Calculated properties

reaction Ru(dmpd)2* → Ru(dmpd)* + dmpd* on Ru(10-11), dmpd: 2,4-dimethylpentadienyl by r2SCAN+rVV10//rev-vdW-DF2 (remark: the same calculation in rev-vdW-DF2 missed its lab check; the path may rise further; only an estimate, as no saddle converged) => barrier height from the adsorbed reactant to the transition state 0.12 eV, E_a,app (from the gas-phase reactant) -2.21 eV
β-Si3N4 (P6_3/m), nearest-neighbor O_N–Si_N pair, charge -1, spin 1/2, on the N site with 3 Si at a mean 1.74 Å and the N site with 3 Si at a mean 1.74 Å, about C1 symmetry, nucleus: Si with 3 N at 1.74 to 1.78 Å and 1 Si at 2.19 Å, 4.72 Å from the atom with the most spin by hybrid DFT (HSE06) (remark: the isotropic part lacks core polarization) => ²⁹Si isotropic hyperfine coupling constant -244 MHz, anisotropic part b of the silicon-29 hyperfine interaction (where A∥ = a + 2b) -15.8 MHz
wurtzite AlN (P63mc), Co on Al's site, net spin 4 μB at charge 0 and 3 μB at charge -1 by HISS (remark: such values missed their lab check) => Franck–Condon shift d_FC in charge state 0, from the geometry of charge state -1 0.73 eV, Huang–Rhys factor in charge state 0, starting from the geometry of charge state -1 8.3, ħω_eff, charge state q = 0, along the 0/-1 configuration coordinate 81 meV, Franck–Condon shift d_FC in charge state -1, from the geometry of charge state 0 0.73 eV, Huang–Rhys factor in charge state -1, starting from the geometry of charge state 0 8.6, ħω_eff, charge state q = -1, along the 0/-1 configuration coordinate 78 meV
monoclinic HfO2 (P21/c), C on O's site next to Sc on Hf's site, charge +1, spin 1, on the O site with 3 Hf at a mean 2.08 Å, about C1 symmetry, nucleus: O with 3 Hf at 2.05 to 2.12 Å, 2.74 Å from the atom with the most spin by PBEsol on HSE06 geometries (remark: the ground state is unsure; the sign means little, as η is near 1) => nuclear quadrupole coupling constant of ¹⁷O 0.44 MHz
diamond (C), Cr_C center, q = -1, S = 1/2, n_def = 1 × 10²⁰ cm⁻³, no scattering by free electrons or holes by r2SCAN + T-matrix and Boltzmann transport (remark: this method missed its lab check on dopants that give free carriers; leaves out scattering by the defect's spin or reorientation; rough, as its electronic state depends on the k-points) => lattice thermal conductivity κ_L at 300 K in the mass-only approximation for defect scattering 698 W m-1 K-1, phonon thermal conductivity at 300 K with defect-induced force-constant changes but no mass difference 795 W m-1 K-1
3C-SiC (F-43m), nearest-neighbor Al_Si–P_Si pair, 3C polytype, charge state 0, point group Cs by DFT (r2SCAN) => average P–C bond length over 4 bonds to the defect P 1.818 Å, total magnetic moment (spin contribution) 0 μ_B
the reaction CH2NH2* → CH2NH* + H* on Al/Cu-terminated θ-CuAl2(101) by harmonic transition-state theory on RPBE//rev-vdW-DF2 => log10 of the forward rate constant in s⁻¹ at 200 °C 2.1, log10 of the forward rate constant in s⁻¹ at 300 °C 4.0, log10 of the forward rate constant in s⁻¹ at 400 °C 5.4, 300 °C reverse rate constant per site at unit coverages, log10(k/s⁻¹) 3.3
Si2H6 adsorbate on F-modified α-cristobalite SiO2(101) (F: 4.9 nm⁻²), associative (non-dissociative) adsorption at 0.61 nm⁻² by r2SCAN+rVV10 (remark: not checked against measurements) => adsorbate binding energy E_b (more negative = stronger binding) -0.31 eV
interstitial O near the interface of SiO2 on Si0.5Ge0.5(001) strained to Si, 0.9 Å into the Si0.5Ge0.5 from interface 2, bonded to 1 Ge + 1 Si at charge 0, bonded to 2 Si at charge -2, Fermi level at the VBM of Si0.5Ge0.5, against O2 molecules by DFT (r2SCAN) (remark: one site in one model; not checked against measurements) => formation energy (q = 0) -3.34 eV
cubic Mo3Si (Pm-3n), S_i center, lowest-energy site, S referenced to gas-phase S2 by r2SCAN+rVV10 on rescaled r2SCAN geometries (remark: not checked against measurements) => solution energy without ZPE correction 4.94 eV, solution energy E_sol with r²SCAN ZPE 5.00 eV
stepped W(110) surface with a single Hf adatom at a close-packed step by transition-state theory on PBEsol with r2SCAN+rVV10's prefactor (remark: the same calculation in r2SCAN+rVV10 missed its lab check on barriers; the prefactor is assumed, and may be tenfold off) => interlayer mass-transport rate per path, exchange mechanism, downward, at 25 °C 5e-16 s⁻¹, interlayer mass-transport rate per path, exchange mechanism, downward, at 100 °C 1.6e-10 s⁻¹, interlayer mass-transport rate per path, exchange mechanism, downward, at 250 °C 0.00032 s⁻¹, interlayer mass-transport rate per path, exchange mechanism, downward, at 400 °C 0.96 s⁻¹
α-Al2O3 (0001) (hydroxylated, bridging OH: 15.3 nm⁻²), Ti atom (in ClTi; bonded to Cl, and to 3 O of the surface) of the adsorbed product of the step O-H* + (O)2TiCl2* → (O)3TiCl* + HCl (earlier: TiCl4 binds at O-H and loses Cl as HCl, then the grafted group loses Cl as HCl to another O-H), adsorbate coverage of 0.73 per nm² by HSE06 ΔSCF on r2SCAN+rVV10 geometries (remark: not checked against measurements; the product may have lower forms; less sure, as electrons probably drifted into a level that the hole pulls down; less sure for a transition metal in a compound) => Ti 2p3/2 CLS relative to Ti coordinated to 4 Cl in an isolated TiCl4 molecule -3.59 eV
N replacing Si near the interface of Si3N4 on Si(001), d_int = 4.3 Å (in Si, from interface #1) by hybrid DFT (HSE06) (remark: one site in one model; one charge is only metastable; this method missed its lab check) => defect level (+1/0) above E_V of silicon 1.17 eV
baddeleyite (ZrO2), nearest-neighbor Si_Zr–V_O pair, charge -1, spin 1/2, on the O site with 3 Zr at a mean 2.09 Å, about C1 symmetry, nucleus: O with 3 Zr at 2.06 to 2.12 Å, 2.89 Å from the atom with the most spin by PBEsol on HSE06 geometries => Fermi contact hyperfine coupling a_iso of ¹⁷O -28.2 MHz, ¹⁷O anisotropic HFCC A_aniso (A∥ = A_iso + 2A_aniso) -2.99 MHz, nuclear quadrupole coupling constant of ¹⁷O 0.79 MHz, spin-up minus spin-down electron count in the atom's Voronoi cell 0.037 electrons
substitutional NO on the S site in freestanding single-layer 1T-HfS2 by rev-vdW-DF2 (remark: a lower bound, as the guest's own compounds aren't counted; not checked against measurements) => neutral formation energy, Hf-rich, with N from N2 gas and O from O2 gas -3.35 eV, neutral formation energy, S-rich, with N from N2 gas and O from O2 gas -0.99 eV
B4 ZnO, nearest-neighbor Sn_Zn–H_i pair, net spin moment: 1 μB for charge +2, 0 μB for charge +1 by DD-r2SCAN (remark: one charge is never the lowest (negative U); the pair isn't bound at some charges; from an extrapolated curve; such barriers missed their lab check, and real ones can be far lower) => classical barrier for electron capture at charge state +2 (configuration-coordinate diagram) 0.41 eV
rutile TiO2 (P4_2/mnm), Re_Ti center by hybrid DFT (HSE06) => 300 K emission peak width (FWHM) for capture of a VBM hole by the +2 charge state 0.70 eV
amorphous 1:2:1 indium-gallium-zinc oxide, O atom (bonded to 2 Ga and 1 Zn; 3.07 Å from the defect) at interstitial H (charge -1; as a hydroxyl; nearest metals Zn at 2.5 Å, Ga at 2.5 Å, Ga at 2.6 Å, Zn at 2.9 Å and Ga at 3.1 Å) by LAK on r2SCAN geometries (remark: such values missed their lab check; a learned potential made the glass; it may ionize in a larger cell; metals trap two of the electrons, and in HSE06 such forms are almost never as stable as charge +1; includes a lasting rearrangement of the glass) => ¹⁷O C_Q 6.19 MHz
antipolar orthorhombic (Pbca) Hf0.5Zr0.5O2 with Sr on 3.12% of the cation sites and compensating vacancies on 1.56% of the O sites, clamped to the polar phase's (111) plane at -3% biaxial strain, in its own lowest orientation, one quasi-random Zr16Hf15SrO63 cell by r2SCAN+rVV10 (remark: not checked against measurements) => energy above the polar Pca2_1 film -30.6 meV per formula unit
H3O⁺-assisted cleavage of the Si–Ge bond by HF in water for the Si(GeH3)2(OH)-GeH3 cluster model of SiGe, 1 M pre-complexed etchant, +3 explicit H2O, associative route by LC-ωPBE-D3(BJ)/SMD//B3LYP-D4 (remark: this method missed its lab check; ωB97M-V's barriers for Ge and SiGe are far above those from measured etch rates) => effective activation Gibbs energy at 25 °C (maximum rise above the lowest preceding minimum, reactants included) 127.2 kJ/mol, log₁₀(k_TST/s⁻¹) per bond (25 °C, [preassociated etchant] = 1 M) -9.5
AbBcA BaCcB-stacked bilayer In2S3 (α-In2Se3 structure) with the tetrahedral sides facing outward, out-of-plane pressure of 8 GPa, stacking labeled bottom to top, anions in uppercase by HSE06 on r2SCAN+rVV10 geometries (remark: not checked against measurements; a layer's own planes slip at some shifts, so it may keep its form only by symmetry) => VBM relative to the vacuum level above (at 0.39 of the way from Γ to K) -5.305 eV, VBM weight on layer 1 from the bottom 49 %, VBM weight on layer 2 from the bottom 51 %, zone-center conduction-band minimum (CBM) measured from the upper-surface vacuum level -3.943 eV, layer-projected weight of the conduction band minimum (CBM) on layer 1 from the bottom 56 %, layer-projected weight of the conduction band minimum (CBM) on layer 2 from the bottom 44 %
Ir(EtCp)(CO)2 adsorbed on Ir(111) precovered with 5.6 CO per nm², surface cell area 1.61 nm² by RPBE//rev-vdW-DF2 (remark: the same calculation in rev-vdW-DF2 missed its lab check on clean surfaces; an adsorbate's ring lies on the surface, and has nearly left its metal; it binds differently on the clean surface) => ΔE_ads relative to the clean surface (positive = weaker adsorption) 1.38 eV
isolated C atom on unsupported monolayer MoS2 (1H phase) with one upper-surface S vacancy by RPBE-D3(0) on r2SCAN+rVV10 geometries (remark: r2SCAN+rVV10 missed the one such barrier measured; bonds of the sheet break open; new bonds form within the sheet; partly strain, at r2SCAN+rVV10's lattice constant) => transition-state energy for permeation relative to the free atom -2.26 eV
MgO(111) with a bridging OH density of 13.1 nm⁻², band of the O-H stretch of hydrogen-bonded OH bonded to three Mg (3 modes per cell) at the reacting site after the step O-H* + HfCl4 → O-HfCl3* + HCl, cell area 0.9 nm² by DFT (PBEsol) (remark: the product may have lower forms) => d_avg of the bonds involved in the stretching mode 0.978 Å